Computed values

According to RPBE-D3//r2SCAN+rVV10, SiMe2Cl2 adsorbed on amorphous HfO2 with 6.7 OH per nm² (coverage 0.84 per nm², reacted: split into SiC2H6Cl (on O) and Cl (on Hf), 1 Si-Cl bond opened) (remark: not checked against measurements; one small patch, and a learned potential made the glass; other products may be lower) has an adsorption energy of the reacted state relative to the gas-phase molecule (negative if exothermic) of -1.54 eV.
According to rev-vdW-DF2, GeCl₄ on O-precovered Ir(111) (quarter monolayer, fcc hollows, 2×2 periodicity) (coverage 0.98 per nm², reacted: split into GeCl (on Ir) and 3 × Cl (on Ir), 3 Ge-Cl bonds opened) (remark: not checked against measurements; other products may be lower) has an adsorption energy of the reacted state relative to the gas-phase molecule (negative if exothermic) of -2.28 eV.
At the HSE06-D3//r2SCAN+rVV10 level, WCl₅ adsorbed on the clean α-Al₂O₃(0001) surface (coverage 0.73 per nm², reacted: split into WCl4 (on Al and O) and Cl (on Al), 1 W-Cl bond opened) (remark: not checked against measurements; other products may be lower) shows an adsorption energy of the reacted state relative to the gas-phase molecule (negative if exothermic) of -3.56 eV.
According to r2SCAN+rVV10, SOCl₂ adsorbed on the clean TiN(100) surface (coverage 0.86 per nm², reacted: split into SO (on Ti) and 2 × Cl (on Ti), 2 S-Cl bonds opened) (remark: this method missed its lab check; other products may be lower) has an adsorption energy of the reacted state relative to the gas-phase molecule (negative if exothermic) of -6.31 eV.
According to rev-vdW-DF2//r2SCAN+rVV10, AlMe3 adsorbed on amorphous InGaZnO4 with 6.9 OH per nm² (coverage 0.86 per nm², reacted: split into AlC2H6 (on O) and CH3 (on Ga), 1 Al-C bond opened) (remark: not checked against measurements; one small patch, and a learned potential made the glass; counts from the monomer, though the vapour can be largely dimers; the surface is metastable, as it has a lower form; other products may be lower) has an adsorption energy of the reacted state relative to the gas-phase molecule (negative if exothermic) of -2.58 eV.
At the r2SCAN+rVV10 level, AlMe2(OiPr) adsorbed on Si(100)-(2×1), with one H on each dimer atom (coverage 0.85 per nm², reacted: its O on 1 Si, its Al on 1 Si, inserted into a surface bond, and in the surface 1 Si-Si bond opened) (remark: not checked against measurements; counts from the monomer, though the vapour can be largely dimers; other products may be lower) shows an adsorption energy of the reacted state relative to the gas-phase molecule (negative if exothermic) of -1.02 eV.
At the rev-vdW-DF2 level, Mo(110) with adsorbed PCl₃ and no other surface species or termination layer (coverage 0.89 per nm², reacted: split into P (on Mo) and 3 × Cl (on Mo), 3 P-Cl bonds opened) (remark: the same calculation in r2SCAN+rVV10 missed its lab check) shows an adsorption energy of the reacted state relative to the gas-phase molecule (negative if exothermic) of -8.16 eV.
According to rev-vdW-DF2//r2SCAN+rVV10, tBuNH2 adsorbed on amorphous SiO2 with 4.1 OH per nm² (coverage 0.69 per nm², reacted: C4H12N (with H from the surface, unbound)) (remark: the same calculation in r2SCAN+rVV10 missed its lab check; one small patch, and a learned potential made the glass; the surface is metastable, as it has a lower form; other products may be lower) has an adsorption energy of the reacted state relative to the gas-phase molecule (negative if exothermic) of -1.32 eV.
According to rev-vdW-DF2//r2SCAN+rVV10, AlMe3 adsorbed on GaN(10-10), with one F on each top Ga and one H on each top N (coverage 1.01 per nm², reacted: split into AlC2H6F (with F from the surface, on F) and CH3 (on Ga), 1 Al-C bond opened) (remark: not checked against measurements; counts from the monomer, though the vapour can be largely dimers; other products may be lower) has an adsorption energy of the reacted state relative to the gas-phase molecule (negative if exothermic) of -2.49 eV.
At the rev-vdW-DF2//r2SCAN+rVV10 level, ZnEt2 adsorbed on bare β-Si3N4(0001) (coverage 0.67 per nm², reacted: split into ZnC2H5 (on N and Si) and C2H5 (on Si), 1 Zn-C bond opened) (remark: not checked against measurements; the surface is metastable, as it has a lower form; other products may be lower) shows an adsorption energy of the reacted state relative to the gas-phase molecule (negative if exothermic) of -3.92 eV.
According to vdW-DF2, SiMe2(NMe2)2 adsorbed on bare Ta(110) (coverage 0.81 per nm², reacted: split into SiC4H12N (on Ta), C2H5N (on Ta) and H (on Ta), 1 Si-N and 1 C-H bonds opened) (remark: the same calculation in r2SCAN+rVV10 missed its lab check; other products may be lower) has an adsorption energy of the reacted state relative to the gas-phase molecule (negative if exothermic) of -2.42 eV.
According to r2SCAN+rVV10, acetylacetone (enol) adsorbed on bare monoclinic ZrO2(-111) (coverage 0.75 per nm², reacted: split into C5H7O2 (on Zr) and H (on O), 1 O-H bond opened) (remark: other products may be lower) has an adsorption energy of the reacted state relative to the gas-phase molecule (negative if exothermic) of -2.66 eV.
At the HSE06-D3//r2SCAN+rVV10 level, Br2 adsorbed on Si0.5Ge0.5(100)-(2×1), with one H on each dimer atom (coverage 0.82 per nm², reacted: split into Br (on Ge) and Br (on Si), 1 Br-Br bond opened) (remark: not checked against measurements; one random arrangement of the alloy; other products may be lower) shows an adsorption energy of the reacted state relative to the gas-phase molecule (negative if exothermic) of -2.84 eV.
At the r2SCAN+rVV10 level, RuO4 adsorbed on Ru(0001), with a full layer of H in fcc hollows (coverage 0.99 per nm², reacted: RuO4H (with H from the surface, on Ru)) (remark: not checked against measurements; other products may be lower) shows an adsorption energy of the reacted state relative to the gas-phase molecule (negative if exothermic) of -2.22 eV.
According to r2SCAN+rVV10, acetylacetone (enol) adsorbed on hydroxylated hexagonal La2O3(0001), with 10.0 OH per nm² (coverage 0.83 per nm², reacted: split into C5H7O2 (on La) and H (on O), 1 O-H bond opened) (remark: not checked against measurements; one of several forms of this termination; the surface is metastable, as it has a lower form; other products may be lower) has an adsorption energy of the reacted state relative to the gas-phase molecule (negative if exothermic) of -1.63 eV.
At the rev-vdW-DF2//r2SCAN+rVV10 level, TiCl4 adsorbed on hydroxylated bixbyite Y2O3(111), with 3.1 bridging OH per nm² (coverage 0.52 per nm², reacted: split into TiCl3 (on O and Y) and Cl (on Y), 1 Ti-Cl bond opened) (remark: not checked against measurements; other products may be lower) shows an adsorption energy of the reacted state relative to the gas-phase molecule (negative if exothermic) of -4.30 eV.
At the HSE06-D3//r2SCAN+rVV10 level, atomic F adsorbed on Ge(110), with one H on each top Ge atom (coverage 0.74 per nm², reacted: HF (with H from the surface, unbound)) (remark: not checked against measurements; other products may be lower) shows an adsorption energy of the reacted state relative to the gas-phase molecule (negative if exothermic) of -2.99 eV.
According to vdW-DF2, SiMe3(NEt2) adsorbed on bare θ-TaN(0001), ending in Ta (coverage 1.12 per nm², reacted: split into SiC6H16N (on Ta), CH2 (on Ta) and H (on Ta), 1 Si-C and 1 C-H bonds opened) (remark: the same calculation in r2SCAN+rVV10 missed its lab check; the surface is metastable, as it has a lower form; other products may be lower) has an adsorption energy of the reacted state relative to the gas-phase molecule (negative if exothermic) of -2.15 eV.
According to RPBE-D3//r2SCAN+rVV10, AlCl3 adsorbed on fluorinated wurtzite ZnO(0001), with 5.6 bridging F per nm² (coverage 0.92 per nm², reacted: split into AlCl2 (on F and Zn) and Cl (on Zn), 1 Al-Cl bond opened) (remark: not checked against measurements; the slab has an unscreened polarization field; counts from the monomer, though the vapour can be largely dimers; other products may be lower) has an adsorption energy of the reacted state relative to the gas-phase molecule (negative if exothermic) of -3.63 eV.
At the rev-vdW-DF2 level, Rh(111) with adsorbed SiBr₄ and no other surface species or termination layer (coverage 1.01 per nm², reacted: split into SiBr (on Rh) and 3 × Br (on Rh), 3 Br-Si bonds opened) (remark: the same calculation in r2SCAN+rVV10 missed its lab check; other products may be lower) shows an adsorption energy of the reacted state relative to the gas-phase molecule (negative if exothermic) of -4.77 eV.
At the vdW-DF2 level, W(110) with adsorbed WCl₅ and no other surface species or termination layer (coverage 0.88 per nm², reacted: split into WCl3 (on W) and 2 × Cl (on W), 2 W-Cl bonds opened) (remark: the same calculation in r2SCAN+rVV10 missed its lab check; other products may be lower) shows an adsorption energy of the reacted state relative to the gas-phase molecule (negative if exothermic) of -4.95 eV.
According to r2SCAN+rVV10, SiHMe3 adsorbed on fluorinated β-Ga2O3(010), with 2.9 terminal F and 8.7 bridging F per nm² (coverage 0.73 per nm², reacted: split into SiC3H9 (on F) and H (on Ga), 1 Si-H bond opened) (remark: not checked against measurements; the surface is metastable, as it has a lower form; other products may be lower) has an adsorption energy of the reacted state relative to the gas-phase molecule (negative if exothermic) of -2.00 eV.
According to r2SCAN+rVV10, Cl₂ adsorbed on the clean InP(110) surface (coverage 0.68 per nm², reacted: split into Cl (on In) and Cl (on P), 1 Cl-Cl bond opened) (remark: this method missed its lab check; other products may be lower) has an adsorption energy of the reacted state relative to the gas-phase molecule (negative if exothermic) of -3.39 eV.
At the r2SCAN+rVV10 level, H₂ on free-standing monolayer MoS₂ with 1/16 of the top-layer S atoms removed (coverage 0.72 per nm², reacted: split into 2 × H (on Mo), 1 H-H bond opened) (remark: not checked against measurements; other products may be lower) shows an adsorption energy of the reacted state relative to the gas-phase molecule (negative if exothermic) of -0.27 eV.